amorphous InGaZnO4 (cooled at 3 K/ps), O atom (bonded to 2 Ga and 2 Zn at 1.93 to 2.16 Å), defect-free, quenched sample 2 / LAK on r²SCAN geometries (remark: such values missed their lab check; a learned potential made the glass) / nuclear quadrupole coupling constant C_Q of ¹⁷O: 3.19 MHz
In-Ga-Zn oxide (amorphous, 1:3:6 metal atomic ratio), O atom (bonded to 1 In, 1 Ga and 2 Zn; 2.72 Å from the defect) at interstitial H (charge +1; as a hydroxyl; nearest metals Zn at 2.4 Å, Ga at 2.4 Å, Ga at 2.5 Å, Ga at 2.5 Å and Zn at 2.6 Å) / LAK on r²SCAN geometries (remark: such values missed their lab check; a learned potential made the glass; includes a lasting rearrangement of the glass) / nuclear quadrupole coupling constant C_Q of ¹⁷O: 2.25 MHz
In-Ga-Zn oxide (amorphous, 5:1:3 metal atomic ratio), O atom (bonded to 2 In and 1 Ga; 3.04 Å from the defect) at interstitial H (charge -1; as a hydroxyl; nearest metals Ga at 2.4 Å, Ga at 2.5 Å, In at 2.6 Å, Zn at 3.0 Å and In at 3.1 Å) / HSE06 on r²SCAN geometries (remark: such values missed their lab check; a learned potential made the glass; it may ionize in a larger cell; metals trap two of the electrons, and in HSE06 such forms are almost never as stable as charge +1; includes a lasting rearrangement of the glass) / nuclear quadrupole coupling constant C_Q of ¹⁷O: 5.70 MHz
amorphous In-Ga oxide (In:Ga = 3:1), O atom (bonded to 4 In; to 3 In without the defect; 2.70 Å from the defect) at an O vacancy holding one H (charge +1; as H on metal; the missing O was bonded to 3 In; nearest metals In at 2.0 Å, In at 2.1 Å, In at 2.2 Å, In at 3.7 Å and In at 3.7 Å) / HSE06 on r²SCAN geometries (remark: such values missed their lab check; a learned potential made the glass) / nuclear quadrupole coupling constant C_Q of ¹⁷O: 1.82 MHz
amorphous oxide of In and Ga in the atomic ratio 1:1, O atom (bonded to 3 In and 1 Ga; 3.41 Å from the defect) at an O vacancy (charge 0; the missing O was bonded to 3 In and 1 Ga; nearest metals Ga at 1.7 Å, In at 2.0 Å, In at 2.5 Å, In at 2.7 Å and In at 3.2 Å) / LAK on r²SCAN geometries (remark: such values missed their lab check; a learned potential made the glass; it may ionize in a larger cell) / nuclear quadrupole coupling constant C_Q of ¹⁷O: 2.05 MHz
In-Ga-Zn oxide (amorphous, 1:1:4 metal atomic ratio), O atom (bonded to 1 In and 2 Zn; to 1 In and 3 Zn without the defect; 2.49 Å from the defect) at an O vacancy holding one H (charge +1; as H on metal; the missing O was bonded to 1 Ga and 3 Zn; nearest metals Ga at 1.7 Å, Zn at 1.9 Å, Zn at 2.5 Å, Zn at 2.6 Å and Zn at 3.2 Å) / LAK on r²SCAN geometries (remark: such values missed their lab check; a learned potential made the glass; includes a lasting rearrangement of the glass) / nuclear quadrupole coupling constant C_Q of ¹⁷O: 4.53 MHz
In-Ga-Zn oxide (amorphous, 10:1:1 metal atomic ratio), O atom (bonded to 4 In at 2.08 to 2.37 Å), pristine, quenched model 3 / LAK on r²SCAN geometries (remark: such values missed their lab check; a learned potential made the glass; the sign means little, as η is near 1) / nuclear quadrupole coupling constant C_Q of ¹⁷O: 2.49 MHz
In-Ga-Zn oxide (amorphous, 3:1:1 metal atomic ratio), O atom (bonded to 2 In and 1 Ga; 3.94 Å from the defect) at interstitial H (charge +1; as a hydroxyl; nearest metals In at 2.6 Å, Zn at 2.7 Å, In at 2.7 Å, Ga at 2.7 Å and In at 2.8 Å) / LAK on r²SCAN geometries (remark: such values missed their lab check; a learned potential made the glass) / nuclear quadrupole coupling constant C_Q of ¹⁷O: 4.78 MHz